First-principles data

trigonal RbMgIrCl6 (11-20) surface [P312], slab thickness = 9.4 Å | DFT-HSE06 | computed lowest direct bandgap 2.449 eV